Crystal; Method; Remark; Hopping rate per path in the easiest direction at 25 °C [s⁻¹]; Hopping rate per path in the easiest direction at 100 °C [s⁻¹]; Hopping rate per path in the easiest direction at 250 °C [s⁻¹]; Hopping rate per path in the easiest direction at 400 °C [s⁻¹]
single adatom of Mo on Ta(110) with one quarter of its top-layer sites taken by Ag; transition-state theory on r2SCAN+rVV10; "not checked against measurements; the added element's arrangement is assumed"; 1.2e-06; 0.0072; 140; 34000
single adatom of Mo on the Cu(111) substrate capped with one pseudomorphic Zn layer; transition-state theory on RPBE with r2SCAN+rVV10's prefactor; "not checked against measurements; functionals disagree on its spin; the added element's arrangement is assumed"; 21000; 840000; 5.7e+07; 6e+08
a single W adatom on Ru(0001) with Si in a quarter of its top layer; transition-state theory on r2SCAN+rVV10 with PBEsol's prefactor; "not checked against measurements; the slab's magnetism may be an artefact; the added element's arrangement is assumed"; 45; 6400; 1.8e+06; 4.3e+07
single adatom of Ru on the W(110) substrate capped with one pseudomorphic Au layer; transition-state theory on RPBE with r2SCAN+rVV10's prefactor; "not checked against measurements; the added element's arrangement is assumed"; 580000; 1.3e+07; 4.2e+08; 2.9e+09
single adatom of Co on Mo(110) with one quarter of its top-layer sites taken by Si; transition-state theory on PBEsol with r2SCAN+rVV10's prefactor; "not checked against measurements; functionals disagree on its spin; the added element's arrangement is assumed"; 0.26; 120; 130000; 6.5e+06
Ru/Zn(0001) (single adatom); transition-state theory on r2SCAN+rVV10; "this method missed its lab check on barriers; the adatom is partly embedded, or the surface buckles under it; the prefactor is assumed, and may be tenfold off"; 23; 5800; 3.4e+06; 1.2e+08
a single Cu adatom on TiN(111), with a full layer of NH in the places of the next N; transition-state theory on r2SCAN+rVV10; "this method missed its lab check on barriers; an idealized termination; the prefactor is assumed, and may be tenfold off"; 5.3; 1800; 1.4e+06; 6.3e+07
Cl/Al(111) (single adatom); transition-state theory on RPBE with r2SCAN+rVV10's prefactor; the same calculation in r2SCAN+rVV10 missed its lab check on barriers; 4.6e+08; 2.4e+09; 1.6e+10; 4.4e+10